Within BLYP, ordered Hf0.25Zr0.75CoPtIn (space group P-43m, cubic) is found to have a calculated bandgap of 0.0 eV. Sr2CuN2O8 (space group C2/m, monoclinic) was studied in DFT (LDA) (remark: doubtful: it includes the strain energy of another functional's geometry), where its heat of formation equals -1.5 eV/atom. Within CAM-B3LYP, C3H3BrN2O3 (space group P2_1/m, monoclinic) (under 2 GPa) is found to have a calculated bandgap of 7.0 eV. Within DFT-r2SCAN, C14 YOs2 (space group P63/mmc) (+3.6% biaxial strain in the (0001) plane) is found to have a volume per atom of 18 A^3/atom. Sr2Au6In (space group Fm-3m) was studied in DFT-r2SCAN, where its heat of formation equals -0.6 eV/atom. C5H4As2O3Se2 (space group P-1) (at 2 GPa) was studied in r2SCAN+D4, where its calculated minimum vertical band gap equals 1.244 eV. Within WC, K2NiF4-type Sr2TiO4 (remark: doubtful) is found to have an electron effective mass of 0.59 m0. Within DFT-PBEsol, Mn4AlC2As (space group P-6m2, hexagonal) (ferromagnetically ordered) is found to have a heat of formation of -0.2 eV/atom. SnGeIn2O5 (space group P3m1, trigonal) was studied in rev-vdW-DF2, where its volume per atom equals 14 A^3/atom. Within DFT-PBEsol, cubic CaSiO3 perovskite (space group Pm-3m) (-2.25% biaxial strain in the (001) plane) is found to have an electron effective mass of 0.41 m0. A 2D sheet of ordered MoSSe0.5Te0.5 was studied in DFT (LDA) (remark: doubtful), where its hole effective mass (harmonic mean over directions) equals 0.726 m0. Ir3Pt2Ni (space group C2/m, monoclinic) was studied in WC, where its calculated bandgap equals 0.0 eV.